## β-Si₃N₄(0001) (NH₂: 6.0 nm⁻², NH: 6.0 nm⁻²), band of the antisymmetric deformation of CH3 bonded to C (2 modes per cell) at the reacting site after the step N-H* + Si(nPr)Cl3 → N-Si(nPr)Cl2* + HCl, computational cell 1.5 nm² in area
rev-vdW-DF2 results
remark: not checked against measurements; the product may have lower forms
infrared intensity (per cell, field normal to the surface): 5.0 km/mol

## H/Si(100)-(2×1) at 1 ML coverage (one H on each dimerized Si), band of the skeletal bend at N bonded to two C and Hf (mixed with the skeletal bend at Hf bonded to five C, two N and Si; motion of the slab's own bonds; 2 modes per cell) at the reacting site after the step Si-H* + HfCp(NMe2)3 → Si-Hf(C5H5)(NMe2)2* + HNMe2, computational cell 1.2 nm² in area
rev-vdW-DF2 results
remark: not checked against measurements; the product may have lower forms; less sure, as it couples to atoms that were held
infrared intensity (per cell, field normal to the surface): 2.3 km/mol